At the G0W0@ωB97X-D3(BJ)//ωB97X-D3(BJ) level, gaseous MoCp2Br2 (name: dibromobis(cyclopentadienyl)molybdenum) (remark: not checked against measurements) shows a binding energy of the occupied level numbered 13 from the HOMO, degenerate sets counted once of 14.6 eV, a binding energy of the occupied level numbered 14 from the HOMO, degenerate sets counted once of 14.7 eV, a binding energy of the occupied level numbered 15 from the HOMO, degenerate sets counted once of 14.9 eV, a binding energy of the occupied level numbered 16 from the HOMO, degenerate sets counted once of 18.3 eV, a binding energy of the occupied level numbered 17 from the HOMO, degenerate sets counted once of 18.7 eV and a binding energy of the occupied level numbered 18 from the HOMO, degenerate sets counted once of 19.0 eV.
At the r²SCAN level, an In substitutional on Nb in trigonal LiNbO3 (remark: this charge state isn't settled) shows a shortest In–O bond length, q = +1 of 2.05 Å and an off-center displacement of In (charge state +1) of 0.19 Å.
According to r²SCAN, the C-Li pair (C_O–Li_i) in monoclinic HfO2 (space group P2_1/c) (O site (4 × Hf, 2.14–2.25 Å), q = -1) (remark: such values missed their lab check, which had only other elements; the frozen core may make Hf's shifts 10 to 20% too large) has an initial-state Hf 4f core-level binding energy shift relative to the pristine crystal for an atom 2.0 Å from the defect center of -0.88 eV, an initial-state Hf 4f core-level binding energy shift relative to the pristine crystal for an atom 2.3 Å from the defect center of -0.71 eV, an initial-state Hf 4f core-level binding energy shift relative to the pristine crystal for an atom 2.6 Å from the defect center of -0.82 eV, an initial-state Hf 4f core-level binding energy shift relative to the pristine crystal for an atom 3.2 Å from the defect center of -0.81 eV and an initial-state Hf 4f core-level binding energy shift relative to the pristine crystal for an atom 3.5 Å from the defect center of -0.06 eV.
At the harmonic transition-state theory on r2SCAN+rVV10//rev-vdW-DF2 level, HCOOH* → CHOH* + O* on Mo(110) precovered with 1.7 C6H6/nm² (in-plane cell area 1.75 nm²) (remark: the same calculation in rev-vdW-DF2 missed its lab check on clean surfaces' barriers; the barrier may be too high, as the path starts above the reactants' lowest state) shows a decadic logarithm of the forward rate coefficient in s⁻¹ at 200 °C of 9.0, a decadic logarithm of the forward rate coefficient in s⁻¹ at 300 °C of 9.8, a decadic logarithm of the forward rate coefficient in s⁻¹ at 400 °C of 10.4 and a log10 of the reverse rate coefficient in s⁻¹ per surface site at 300 °C, for unit coverages of the reacting species of -1.4.